Simulation summary

| Compound | Space group | Theory | Result |
|---|---|---|---|
| hexagonal intermetallic YNiPt | P-62m | DFT (r2SCAN) | ε<sub>2</sub>^inter(3 eV) 13; ε<sub>2</sub>^inter(5 eV) 7.4 |
| rhombohedral intermetallic Ba<sub>4</sub>Au<sub>3</sub> | R-3m | DFT (r2SCAN) | ε<sub>2</sub>^inter(3 eV) 2.4; ε<sub>2</sub>^inter(5 eV) 5.8 |
| orthorhombic niobium tin arsenide Nb<sub>12</sub>Sn<sub>3</sub>As | Pmmm | DFT (r2SCAN) | ε<sub>2</sub>^inter(0.5 eV) 85; ε<sub>2</sub>^inter(0.75 eV) 53; ε<sub>2</sub>^inter(1 eV) 38; ε<sub>2</sub>^inter(1.25 eV) 39; ε<sub>2</sub>^inter(1.5 eV) 36; ε<sub>2</sub>^inter(2 eV) 27 |
| cubic samarium thallium carbide Sm<sub>3</sub>TlC | Pm-3m | DFT (r2SCAN) | ε<sub>2</sub>^inter(3 eV) 13; ε<sub>2</sub>^inter(5 eV) 6.9 |
| tetragonal intermetallic V<sub>2</sub>CrNi | P4/mmm | DFT (r2SCAN) | ε<sub>2</sub>^inter(3 eV) 28; ε<sub>2</sub>^inter(5 eV) 9.5 |
| Sc3Ga4 | I4/mmm | DFT (r2SCAN) | ε<sub>2</sub>^inter(0.5 eV) 39; ε<sub>2</sub>^inter(0.75 eV) 16; ε<sub>2</sub>^inter(1 eV) 19; ε<sub>2</sub>^inter(1.25 eV) 25; ε<sub>2</sub>^inter(1.5 eV) 22; ε<sub>2</sub>^inter(2 eV) 15 |
| Y8Sn3Te4Se | R-3m | r²SCAN+rVV10 | ε<sub>2</sub>^inter(0.5 eV) 4.8; ε<sub>2</sub>^inter(0.75 eV) 4.6; ε<sub>2</sub>^inter(1 eV) 6.8; ε<sub>2</sub>^inter(1.25 eV) 8.8; ε<sub>2</sub>^inter(1.5 eV) 9.9; ε<sub>2</sub>^inter(2 eV) 9.5 |
| orthorhombic intermetallic YPd<sub>4</sub>Sn | Pbam | DFT (r2SCAN) | ε<sub>2</sub>^inter(0.5 eV) 95; ε<sub>2</sub>^inter(0.75 eV) 56; ε<sub>2</sub>^inter(1 eV) 31; ε<sub>2</sub>^inter(1.25 eV) 24; ε<sub>2</sub>^inter(1.5 eV) 20; ε<sub>2</sub>^inter(2 eV) 15 |
| tetragonal calcium magnesium nickel germanide Ca<sub>2</sub>MgNi<sub>4</sub>Ge<sub>3</sub> | P-4m2 | DFT (r2SCAN) | ε<sub>2</sub>^inter(0.5 eV) 74; ε<sub>2</sub>^inter(0.75 eV) 40; ε<sub>2</sub>^inter(1 eV) 28; ε<sub>2</sub>^inter(1.25 eV) 20; ε<sub>2</sub>^inter(1.5 eV) 16; ε<sub>2</sub>^inter(2 eV) 12 |
| trigonal barium lanthanum telluride BaLa<sub>2</sub>Te<sub>3</sub> | P-3m1 | r²SCAN+rVV10 | ε<sub>2</sub>^inter(0.5 eV) 11; ε<sub>2</sub>^inter(0.75 eV) 25; ε<sub>2</sub>^inter(1 eV) 6.0; ε<sub>2</sub>^inter(1.25 eV) 2.9; ε<sub>2</sub>^inter(1.5 eV) 2.1; ε<sub>2</sub>^inter(2 eV) 3.1 |
| hexagonal scandium nickel silicide Sc<sub>3</sub>Ni<sub>11</sub>Si<sub>4</sub> | P6<sub>3</sub>/mmc | DFT (r2SCAN) | ε<sub>2</sub>^inter(0.5 eV) 124; ε<sub>2</sub>^inter(0.75 eV) 70; ε<sub>2</sub>^inter(1 eV) 51; ε<sub>2</sub>^inter(1.25 eV) 36; ε<sub>2</sub>^inter(1.5 eV) 28; ε<sub>2</sub>^inter(2 eV) 21 |
| ScMg2Ir2 | Cmmm | DFT (r2SCAN) | ε<sub>2</sub>^inter(3 eV) 9.5; ε<sub>2</sub>^inter(5 eV) 9.2 |